Simulation summary

Task: estimate the DFT-HSE06 result for the C_B defect in hexagonal boron nitride (total spin moment of 1 μB in the 0 charge state and 0 μB in the -1 charge state) (remark: such values missed their lab check).
Answer: full width at half maximum of the emission band at 0 K for hole capture at charge -1 0.65 eV

Q: What does r²SCAN+rVV10 give for the reaction Si-H* + GaMe3 → Si-Me* + GaHMe2 (ligand's swap with surface hydrogen) on Si(100)-2×1 slab with the dangling bond of every dimer atom saturated by one H (in-plane supercell area of 1.18 nm²)?
A: The saddle-point distance R(Si···C) of the bond formed in the reaction is 2.42 Å, the saddle-point distance R(Ga···H) of the bond formed in the reaction is 1.69 Å, the TS bond length of the scissile Si-H bond is 1.68 Å and the TS bond length of the scissile Ga-C bond is 2.13 Å.

Q: What does r²SCAN+rVV10 on rescaled r²SCAN geometries give for chlorine trapped by the silicon vacancy in titanium disilicide [Cmcm] (lowest-energy V_Si site, Cl coordination: 4 Ti + 8 Si, incl. E_f(V_Si), μ_Cl from HCl with H2 released, μ_Si from pure Si) (remark: not checked against measurements)?
A: The E_sol (no ZPE) is 3.12 eV and the E_sol incl. r2SCAN ZPE is 3.10 eV.

Q: What does rev-vdW-DF2 give for the dissociation of adsorbed CH3OH into adsorbed CH3O and H on CO-precovered Mo(110) (12.5 CO per nm²) (in-plane cell area 1.12 nm²) (remark: this method missed its lab check on clean surfaces' barriers)?
A: The activation barrier relative to the adsorbed reactant is 0.55 eV, the reverse barrier referenced to the products adsorbed separately is 1.55 eV and the change in transition-state energy from the clean surface, with both energies relative to the gas is 0.65 eV.

Q: What does RPBE//rev-vdW-DF2 give for the decomposition CH2N(CH2)CH2* → CH2NCH2* + CH2* on CuAl(001) in its η2 phase (Al/Cu-terminated, axes b < c < a) (remark: not checked against measurements)?
A: The energy change of the surface reaction, each species adsorbed on its own is -0.53 eV.

Q: What does transition-state theory with Eckart tunneling on ωB97M-V//ωB97X-D3(BJ) give for the gas-phase proton-transfer reaction WCl6 + PH3 → W(PH2)Cl5 + HCl (remark: this method missed its lab check on rates)?
A: The log₁₀ reaction probability per collision (100 °C, high-pressure limit) is -20.3, the log₁₀ reaction probability per collision (200 °C, high-pressure limit) is -16.8, the log₁₀ reaction probability per collision (300 °C, high-pressure limit) is -14.5 and the log₁₀ reaction probability per collision (400 °C, high-pressure limit) is -12.8.

Task: estimate the r²SCAN+rVV10//rev-vdW-DF2 result for the splitting of surface-bound CH3OH into surface-bound CH3O and one hydrogen adatom on rhodium (211) precovered with methylcyclopentadienyl at an areal density of 1.7 nm⁻² (in-plane cell area 1.78 nm²) (remark: not checked against measurements; the layer has a lower arrangement that the search missed; the slab's lower magnetic state isn't used).
Answer: energy change of the surface reaction, each species adsorbed on its own -0.58 eV

Task: estimate the DD-PBE0 on HSE06 geometries result for Ti on Hf's site next to a vacancy of O in HfO2 [Pca21] (charge -1, spin 1/2, on the O site with 4 Hf at a mean 2.18 Å, about C1 symmetry, nucleus: Ti with 6 O at 1.99 to 2.56 Å, part of the defect and with the most spin) (remark: the electron may be partly the host's own).
Answer: spin density integrated over the atom's Voronoi cell 0.909 electrons